Calculated properties

Within r2SCAN+rVV10, InAsSe3 in R-3 is found to have a calculated density of 5.43 g/cm^3, a decomposition energy (negative if stable) of 100 meV/atom and a cohesive energy of 3.07 eV/atom.
Within r²SCAN, the potassium molybdenum telluride K2Mo3Te4 in Pm-3m, #221 is found to have a calculated density of 5.03 g/cm^3, a decomposition energy (negative if stable) of 140 meV/atom and a cohesive energy of 3.62 eV/atom.
La4AsP3 in Pm-3m, #221 was studied in r2SCAN+rVV10, where its calculated density equals 5.34 g/cm^3, its decomposition energy (negative if stable) equals 5 meV/atom and its cohesive energy equals 5.64 eV/atom.
Within r²SCAN, the thorium aluminum carbide Th2AlC in Pmma, #51 (nonmagnetic calculation) is found to have a calculated density of 8.73 g/cm^3, a cohesive energy of 6.06 eV/atom and a density of states at the Fermi energy of 0.656 per eV per atom.
In experiments on SrAl2 (orthorhombic, Imma), the density is 3.12 g/cm³. MgCu2-type SrAl2 was studied in r²SCAN, where its calculated density equals 3.33 g/cm^3, its decomposition energy (negative if stable) equals 16 meV/atom, its cohesive energy equals 3.28 eV/atom and its density of states at the Fermi energy equals 0.44 per eV per atom.
NiIr3 intermetallic in I4/mmm, #139 was studied in r²SCAN, where its calculated density equals 19.65 g/cm^3, its decomposition energy (negative if stable) equals 17 meV/atom, its cohesive energy equals 6.47 eV/atom and its density of states at the Fermi energy equals 0.99 per eV per atom.
When V2O5 (Pmmn) is measured, the density is 3.36 g/cm³ (293 K). Within r2SCAN+U+rVV10, beta-V2O5 is found to have a calculated density of 3.87 g/cm^3 and a decomposition energy (negative if stable) of 16 meV/atom.
the ruthenium gallium antimonide Ru3Ga2Sb5 in I4/mmm, #139 was studied in r2SCAN+rVV10, where its calculated density equals 8.89 g/cm^3, its cohesive energy equals 4.17 eV/atom and its density of states at the Fermi energy equals 0.115 per eV per atom.